Simulation summary

crystal	system	theory	remark	0 K thermochemical threshold energy [eV]
gas-phase dissociative electron attachment e⁻ + Nb(NtBu)H → Nb(NtBu)⁻ + H	-	B2GP-PLYP-D3(BJ)//ωB97X-D3(BJ)	not checked against measurements; spin-contaminated	2.04
gas-phase dissociative ionization e⁻ + Mg(thd)2 → Mg(thd)⁺ + thd + 2 e⁻	thd: 2,2,6,6-tetramethyl-3,5-heptanedionato	r2SCAN-D4//ωB97X-D3(BJ)	not checked against measurements	11.32